According to HSE06 hybrid DFT, the point defect Ga(Nb) (3-fold site) in Ba5Nb4O15 (P-3m1) (1 out of 4) has a calculated HOMO-LUMO energy gap ΔE_HL of 1.429 eV, a total spin moment m_s of the cell of 2 μ_B and a largest atomic spin magnetic moment of 0.624 μ_B. According to HSE06 hybrid DFT, the point defect Cl(N) in Y9In3N2 (P-3m1) (1 out of 4) has an energy of substitution of 1.95 eV. At the DFT (PBEsol) level, the (110) surface of PtPdTe4 (C2/m) (7.9 Å film) shows a surface energy per unit area of 0.77 J/m^2. At the r2SCAN meta-GGA level, KNa2Au3P2 (R-3m) shows a length of lattice vector a of 5.890 Å and a lattice parameter c of 18.71 Å. At the r2SCAN meta-GGA level, the (11-20) surface plane of In4AlN3P2 (R3m) (d_slab = 7.3 Å) shows a calculated bandgap energy of 0.90 eV. According to PET-OMat-S (machine-learned potential), the point defect In(Pt)^0 (site 5 of 5) in FePt12In3 (P4/mmm) (vs. pure elements, 32 atoms/cell) has a formation energy of -0.31 eV. According to SevenNet-0 (machine-learned potential), the point defect Pt(Ni) (next to 4 Al, 4 Ni, 2 Ru and 4 Ti) in Ti2Ru3Ni2Al3 (P4mm) (1 out of 8) has an energy of substitution of -0.84 eV. According to r2SCAN+SOC, the (010) surface plane of ordered In0.2Al0.8As0.4Sb0.6 (Cm) (d_slab = 8.5 Å) (remark: doubtful: it includes the strain energy of another functional's geometry) has a surface energy per unit area of 0.60 J/m^2.